{"compound": "hydroxylated monoclinic HfO2(001), with 7.6 bridging OH per nm², then modified (OH replaced by F: 5.7 per nm²)", "system": "recoil ejection of HfF from the surface, kick along the outward normal to the group HfF as a whole with ligands that it shared with its neighbours, which has 4 Hf-O, 1 Hf-F and 1 F-Hf bonds to the surface and whose Hf lies 1.16 Å below the highest atom, 1.06 nm² cell at 0 K, one trajectory after a recoil of 16.4 eV, the departing fragment being the kicked atoms with any ligands that hung on them, less any that have broken away", "method": "r2SCAN molecular dynamics", "remark": "may be off, as the trajectory didn't conserve energy well", "restoring force acting on the outgoing fragment, t = 161.8 fs [eV/Å]": 1.29, "restoring force acting on the outgoing fragment, t = 223.3 fs [eV/Å]": 2.02}